Computed values

phoenicochroite (CrPb2O5), under uniaxial strain of +1.6% in the [100] direction, other dimensions fixed by PBEsol → strain energy 1.062 meV atom⁻¹, longitudinal stress in uniaxial tension (+) or compression (−) 1.313 GPa
Hf1 O4 Zr1 (Cmmm), under uniaxial strain of +3% in the [100] direction, other dimensions fixed by PBEsol → strain energy 14.00 meV atom⁻¹, longitudinal stress in uniaxial tension (+) or compression (−) 11.91 GPa
Hf1 Nb1 O8 Zr2 (Pmm2), under uniaxial strain of +3% in the [100] direction, other dimensions fixed by PET-MAD-S 1.6 (machine-learned potential) → strain energy 11.54 meV atom⁻¹, longitudinal stress in uniaxial tension (+) or compression (−) 10.75 GPa
O2 Si1 (P2_12_12_1), (100) in-plane biaxial strain of +1.5%, no out-of-plane cell relaxation by PET-OMAD-S (machine-learned potential) → strain energy 1.060 meV atom⁻¹, average of the two in-plane principal stresses (tension taken as positive) 0.715 GPa
Nb1 O6 Ta1 Tl2 (P4/mmm), uniaxial strain ∥ [110]: +2% by LDA (remark: doubtful: it includes the strain energy of another functional's geometry) → strain energy 6.993 meV atom⁻¹
La1 Ni1 Zn2 (Cmmm), under uniaxial strain of +3.6% in the [010] direction, other dimensions fixed by PBEsol (remark: doubtful) → strain energy 8.920 meV atom⁻¹
cubic SrTiO3, -3.6% isotropic strain within the (110) plane by MACE-MPA-0+D3(BJ) (machine-learned potential) → strain energy 38.86 meV atom⁻¹, average of the two in-plane principal stresses (tension taken as positive) -15.30 GPa
Co3 Ru1 Si8 (R-3m), +2.4% isotropic strain within the (0001) plane by GFN1-xTB (tight binding) → strain energy 10.36 meV atom⁻¹, average of the two in-plane principal stresses (tension taken as positive) 4.351 GPa
Rb2InCuCl6 (Fm-3m), +2.4% biaxial strain in the (001) plane, other dimensions held by PET-OMAD-S (machine-learned potential) → strain energy 5.907 meV atom⁻¹, average of the two in-plane principal stresses (tension taken as positive) 1.280 GPa
As1 Cs2 Se1 Y1 (P-6m2), uniaxial strain ∥ [11-20]: +1.6% by PBE → strain energy 0.096 meV atom⁻¹, longitudinal stress in uniaxial tension (+) or compression (−) 0.069 GPa
La2 Lu1 O6 Sc1 (Pm), under uniaxial strain of +1% in the [001] direction, other dimensions fixed by CHGNet 0.3.0 (machine-learned potential) → strain energy 0.734 meV atom⁻¹, longitudinal stress in uniaxial tension (+) or compression (−) 1.585 GPa
TiTaSiGe (Pmmm), +2% uniaxial strain along [100], other dimensions held by PET-OMAD-S (machine-learned potential) → strain energy 4.601 meV atom⁻¹, longitudinal stress in uniaxial tension (+) or compression (−) 4.312 GPa